OH-covered m-HfO₂(-111) (terminal hydroxyls: 2.3 nm⁻², bridging hydroxyls: 2.3 nm⁻²), reaction O-[C3H9Si]* + MoO2Cl2 → O-MoOCl2(O[C3H9Si])* at a full inhibitor layer of (dimethylamino)trimethylsilane (bound by SiMe3(NMe2) + H* → SiC3H9* + C2H7N; 3.1 per nm²), less one molecule per cell,, surface cell area 1.31 nm²; r2SCAN+rVV10 (remark: the reference layer relaxed to a lower form); transition-state Bader charge of the reacting Si atom 3.00 e; transition-state Bader charge of the reacting Mo atom 2.66 e
clean W(110) surface, (diisopropylamino)silane adsorbed on a full inhibitor layer of aniline (bound by aniline → C6H6N* + ½ H2; 2.7 per nm²), surface cell area 1.48 nm²; transition-state theory on r2SCAN+rVV10 (remark: not checked against measurements; the inhibitors move aside, over an unknown barrier; with estimated vibrations); activation energy for molecular desorption from the Arrhenius equation at 250 °C 1.77 eV; log₁₀ of the Arrhenius prefactor for desorption of the intact molecule, in s⁻¹, at 250 °C 18.7; log10 k_des (k_des in s⁻¹) for desorption of the intact molecule at 150 °C -2.4; log10 k_des (k_des in s⁻¹) for desorption of the intact molecule at 250 °C 1.7; log10 k_des (k_des in s⁻¹) for desorption of the intact molecule at 350 °C 4.4
TiN(100) (clean surface), reaction C2H3O2* + H2 → AcOH + H* at a full inhibitor layer of acetic acid (bound by AcOH → C2H3O2* + ½ H2; 5.6 per nm²), in-plane cell area 1.78 nm², pressure of the gas 10 Pa; transition-state theory on r2SCAN+rVV10 (remark: this method missed its lab check on layers' densities and losses; a lower path may exist; the saddle may be that of another motion; the top comes before the co-reactant splits); log₁₀ of the net reaction rate per surface site (s⁻¹) at 150 °C, side reactions ignored -27.1; log₁₀ of the net reaction rate per surface site (s⁻¹) at 250 °C, side reactions ignored -20.5; log₁₀ of the net reaction rate per surface site (s⁻¹) at 350 °C, side reactions ignored -16.0; log₁₀ of the net reaction rate per surface site (s⁻¹) at 450 °C, side reactions ignored -12.8
amorphous SiO₂ surface bearing 4.1 OH groups per nm², reaction O-H* + MoO2Cl2 → O-MoO2Cl* + HCl at a full inhibitor layer of benzoic acid (bound by PhCOOH + OH* → C7H5O2* + H2O; 3.4 per nm²), surface cell area 1.45 nm²; optB88-vdW//r2SCAN+rVV10 (remark: not checked against measurements; one patch of a glass that a learned potential made; the slab has a lower form); ETS relative to the separated reactants 1.02 eV; activation energy from the adsorbed state 1.59 eV; reaction energy from the separated reactants to the adsorbed products 0.91 eV; reaction energy from the separated reactants to the separated products 0.64 eV
clean Cu(111) surface, reaction Ru(tmm)(CO)3 → Ru(CO)3* + tmm* (Ru(tmm)(CO)3 = tricarbonyl(trimethylenemethane)ruthenium), surface cell area 0.88 nm²; rev-vdW-DF2//r2SCAN+rVV10 (remark: not checked against measurements); reaction energy from the separated reactants to the adsorbed products -0.92 eV